DFT results

Q: What does rev-vdW-DF2 give for SiH$_3$N(CH$_3$)$_2$(ads) on CoSi(100) (Co/Si-terminated, precovered with Cp at 1.9 × 10¹⁴ cm⁻²) (1.56 nm² cell) (remark: this method missed its lab check on clean surfaces; it may split as it lands)?
A: The E$_{ads}$ (negative if bound) is -1.88 eV.

Q: What does PBEsol ΔSCF on r2SCAN+rVV10 geometries give for a C atom (bonded to 3 H and C) of intact adsorbed EtSH on AlN(0001) surface with three F atoms per four surface Al atoms (coverage 1.00 per nm²) (remark: not checked against measurements; the slab has an unscreened polarization field; a bond of the surface opens)?
A: The C 1s core-electron binding energy shift (ΔCEBE) from C bonded to 3 H and C in an isolated EtSH molecule is 0.45 eV.

Task: estimate the ωB97M-V//r2SCAN+rVV10 result for InMe3 adsorbed on GaN(10-10), with one OH on each top Ga and one H on each top N (coverage 1.01 per nm², intact) (remark: not checked against measurements; at best metastable, as a reacted form is lower in r2SCAN+rVV10).
Answer: adsorption energy E$_{ads}$ (negative = exothermic) -1.04 eV

Task: estimate the PBEsol on rescaled r2SCAN geometries result for P trapped at a vacancy of Ti in TiC [Fm-3m] (P next to 4 C, host C displaced off the lattice sites, including the vacancy's formation, P taken from P2 gas, removed Ti referred to the pure element) (remark: not checked against measurements).
Answer: solution energy without ZPE correction 3.51 eV and solution energy E$_{sol}$ with r²SCAN ZPE 3.57 eV